First-principles data

- PdPtCu2 (Fm-3m): r2SCAN mean atoms-in-molecules (AIM) charge on Pd -0.15 e, mean atoms-in-molecules (AIM) charge on Pt -0.54 e, mean atoms-in-molecules (AIM) charge on Cu 0.35 e
- La2Mn2C2N (C2/m, #12): r2SCAN bare plasma frequency ω_pl 2.34 eV, root mean square (RMS) electron velocity on the Fermi surface 2.80 ×10⁵ m/s, electrical resistivity times electron MFP 26.1 ×10⁻¹⁶ Ω m², smallest principal plasma frequency 1.53 eV, maximum plasma frequency 3.25 eV, ρλ along the most favorable axis 14.4 ×10⁻¹⁶ Ω m²
- CsAgRuCl6 (C2): r²SCAN+rVV10 energy above the convex hull 80 meV/atom, energy of cohesion 3.16 eV/atom, mass per unit volume 3.26 g/cm3
- TlCdBr3 (Pnma, #62): r²SCAN+rVV10 Pugh's ratio B/G 2.40, longitudinal sound velocity v_L 2.60 km s⁻¹, transverse acoustic velocity 1.34 km s⁻¹, Debye sound velocity v_D 1.50 km s⁻¹, Debye characteristic temperature 145 K, minimum phonon thermal conductivity 0.31 W/mK
- Cd2ZnSe3 (Imm2, #44): r²SCAN+rVV10 4d orbital population per Cd atom (occupied states) 10, VBM-referenced center of mass of the occupied Cd 4d partial DOS -7.95 eV, 3d orbital population per Zn atom (occupied states) 10, VBM-referenced center of mass of the occupied Zn 3d partial DOS -6.33 eV, 4p orbital population per Se atom (occupied states) 5.2, VBM-referenced center of mass of the occupied Se 4p partial DOS -2.21 eV
- Pu2Br2Cl3 (C2/m, #12): r²SCAN+U theoretical E_gap 0.0 eV
- Sc2CoNi3 (R-3m, #166): r2SCAN NN Co–Ni separation 2.42 Å, NN Sc–Ni separation 2.84 Å
- NaGaCl3 (P2_1/c, #14): HSE06 theoretical E_gap 5.2 eV
- C14H28CuN2O12S2 (P-1, #2): r²SCAN+rVV10 NN H–O separation 0.98 Å, NN N–H separation 1.03 Å, NN H–C separation 1.08 Å, shortest C–C bond length 1.39 Å, NN O–S separation 1.47 Å, NN Cu–O separation 1.95 Å
- Cs2BaPbF6 (Fm-3m): HSE06 theoretical E_g^dir 6.09 eV, theoretical E_g (with SOC) 5.48 eV, theoretical direct gap E_g,dir with spin-orbit coupling included 5.54 eV
- CeYTe3 (Cmcm, #63): r²SCAN+rVV10 mean atomic volume 33 Å³ per atom
- FeRhSbO6 (P-31c, #163): r²SCAN+U on-site magnetic moment m_Rh 0.45 μB
- TiTaMoCo (F-43m, #216): r2SCAN bare plasma frequency ω_pl 3.73 eV, root mean square (RMS) electron velocity on the Fermi surface 4.77 ×10⁵ m/s, electrical resistivity times electron MFP 17.8 ×10⁻¹⁶ Ω m²
- K4CeY3Se8 (R-3m, #166): r²SCAN+rVV10 μ_0M 0.025 T
- Cs5BaTaP4 (Cc, #9): r²SCAN+rVV10 mean Bader atomic volume of cesium 39.3 Å3, mean Bader atomic volume of barium 30.8 Å3, mean Bader atomic volume of tantalum 16.6 Å3, mean Bader atomic volume of phosphorus 40.2 Å3
- LaUO2I2 (P4mm, #99): r²SCAN+rVV10 effective mass of holes in the a–b plane 13 mₑ
- tantalum oxyphosphate (Pnma, #62): r2SCAN Ta-site V_zz 8.53 ×10²¹ V/m², EFG asymmetry parameter η at the Ta site 0.24, Ta quadrupolar coupling magnitude 654 MHz, frequency of the uppermost Ta NQR line 139 MHz, P-site V_zz -0.69 ×10²¹ V/m², EFG asymmetry parameter η at the P site 0.97
- CsGd(SO4)2 (P-3): r2SCAN dE_g/dP 21.3 meV/GPa, theoretical derivative of the band gap with respect to ln V -0.29 eV, d(log moment)/d(log volume) 0.00, bulk modulus B 13.6 GPa
- C10H8Cl2HgN2S2 (C2/c): r²SCAN+rVV10 shifted to the HSE06 gap direct absorption onset at α = 1 μm⁻¹ 4.43 eV, theoretical onset energy in excess of the band gap E_g 0.03 eV, direct absorption onset at α = 10 μm⁻¹ 4.51 eV, coefficient of direct absorption for 589 nm light 0.00 per μm, ideal solar cell efficiency η (thickness L = 0.5 μm, direct absorption) 0.0 %
- Ba2MgFe2B2P4O18 (P-1, #2): r²SCAN+U mean Bader atomic volume of barium 23.6 Å3, mean Bader atomic volume of magnesium 5.7 Å3, mean Bader atomic volume of iron 10.0 Å3, mean Bader atomic volume of boron 1.2 Å3, mean Bader atomic volume of phosphorus 2.8 Å3, mean Bader atomic volume of oxygen 14.8 Å3
- Fe4Co3Ir (P4/mmm, #123): r2SCAN total magnetic moment per atom 2.4 μB per atom
- YMgCo4 (F-43m): r2SCAN μ_0M 0.75 T, spin polarization at the Fermi level -65 %
- S4At2O15 (P1, #1): r²SCAN+rVV10 mean atomic volume 14 Å³ per atom
- VN3S2Br2 (P-1, #2): r²SCAN+rVV10 modulus of rigidity 7.8 GPa, tensile modulus 20.3 GPa, negative ratio of transverse to axial strain 0.30, mass per unit volume 3.23 g/cm3, bulk modulus B 16.1 GPa, A^U 4.0